DFT results

crystal  space group  functional  remark  formation energy [eV per atom]
NiCu3Mg2  P-3m1  MS2  doubtful: it includes the strain energy of another functional's geometry  0.20
K₄SeSO₆  P3m1, trigonal  OFR2  -  -1.62
Ni₅V  C2/m, monoclinic  GGA-PBEsol  -  -0.18
ordered AgAl₀.₅Ga₀.₅S₂  I-4, tetragonal  LDA  doubtful: it includes the strain energy of another functional's geometry  -0.69